First-principles data

Within rev-vdW-DF2//r²SCAN+rVV10, SnCl4 adsorbed on silicon (100)-(2×1) with one OH and one H on every dimer, the OH groups lined up on the same side of the row (coverage 0.85 per nm², reacted: split into SnCl3 (on Si) and Cl (on Si), 1 Sn-Cl bond opened) (remark: not checked against measurements; other products may be lower) is found to have a reactive adsorption energy from the gas (negative if exothermic) of -1.46 eV.
XeF2/Ir(111), clean surface (coverage 0.98 per nm², reacted: split into Xe (on Ir) and 2 × F (on Ir), 2 Xe-F bonds opened) was studied in vdW-DF2 (remark: the same calculation in r2SCAN+rVV10 missed its lab check), where its reactive adsorption energy from the gas (negative if exothermic) equals -3.70 eV.
Within rev-vdW-DF2//r²SCAN+rVV10, atomic H adsorbed on Ge(110), with one H on each top Ge atom (coverage 0.74 per nm², reacted: H2 (with H from the surface, unbound)) (remark: not checked against measurements; other products may be lower) is found to have a reactive adsorption energy from the gas (negative if exothermic) of -1.75 eV.
Hf(OEt)4 adsorbed on α-cristobalite SiO2(101) with 4.9 single silanols per nm² (coverage 0.61 per nm², reacted: HfC8H21O4 (with H from the surface, on O)) was studied in r²SCAN+rVV10 (remark: this method missed its lab check; counts from the monomer, though the vapour can be largely dimers; other products may be lower), where its reactive adsorption energy from the gas (negative if exothermic) equals -2.26 eV.
Within r²SCAN+rVV10, NO/Ta(110), clean surface (coverage 0.81 per nm², reacted: split into N (on Ta) and O (on Ta), 1 N-O bond opened) (remark: this method missed its lab check; other products may be lower) is found to have a reactive adsorption energy from the gas (negative if exothermic) of -9.92 eV.
SiH3(OH) adsorbed on bare Cu(111) (coverage 1.14 per nm², reacted: split into SiOH3 (on Cu) and H (on Cu), 1 Si-H bond opened) was studied in vdW-DF2 (remark: the same calculation in r2SCAN+rVV10 missed its lab check; other products may be lower), where its reactive adsorption energy from the gas (negative if exothermic) equals 0.19 eV.
F2 adsorbed on fluorinated monoclinic ZrO2(-111), with 18.0 F per nm² (coverage 0.75 per nm², reacted: split into 2 × F (on Zr), 1 F-F bond opened) was studied in r²SCAN+rVV10 (remark: not checked against measurements; the surface is metastable, as it has a lower form; other products may be lower), where its reactive adsorption energy from the gas (negative if exothermic) equals -2.56 eV.
AlMe3 adsorbed on fluorinated monoclinic HfO2(-111), with 18.3 F per nm² (coverage 0.76 per nm², reacted: split into AlCH3 (on F) and C2H6 (unbound), 2 Al-C bonds opened and 1 C-C bond formed) was studied in rev-vdW-DF2//r²SCAN+rVV10 (remark: not checked against measurements; counts from the monomer, though the vapour can be largely dimers; the surface is metastable, as it has a lower form; other products may be lower), where its reactive adsorption energy from the gas (negative if exothermic) equals -1.40 eV.